Sn3S5Se (space group P31m), biaxially strained by +1.5% in the (0001) plane by PET-OMAD-S+D3(BJ) (machine-learned potential) => lowest optical phonon at the zone centre (negative if imaginary) 64.32 cm⁻¹
SnPtS3Te (space group P3m1) by r²SCAN (remark: doubtful: it includes the strain energy of another functional's geometry) => formation energy -0.44 eV/atom
GaSb3STe5 (space group R3m) by rVV10 => formation energy -0.14 eV/atom
FeGe2 (space group I4/mcm), +1.6% biaxial strain in the (110) plane by GGA-PBEsol (remark: without LO-TO splitting) => highest zone-center phonon frequency 291 cm-1
Li2MgGeSe2S2 (space group C2) by HSE => calculated band gap 3.50 eV
MgCdS2 (space group P3m1) by HSE => calculated band gap 2.87 eV
In2Ga2PAs3 (space group P3m1) by DFT-LDA (remark: doubtful: it includes the strain energy of another functional's geometry) => formation energy -0.21 eV/atom
TiV2Mo (space group F-43m) by rSCAN => volume 14.5 Å³/atom
cubic MgZrF6 by HSE06+BSE => binding energy of the lowest direct exciton 3.655 eV, energy of the lowest bright exciton 6.585 eV, refractive index at 589 nm with excitons 1.484
Ba2YLuO5 (space group P1) by r²SCAN => calculated band gap 2.84 eV
Mo2Cu (space group I4/mmm) by GGA-PBEsol (remark: without LO-TO splitting) => highest zone-center phonon frequency 232 cm-1
VS2 (space group R-3m), in the TaS2 lattice by r²SCAN+rVV10 => lowest optical phonon at the zone centre (negative if imaginary) -40.63 cm⁻¹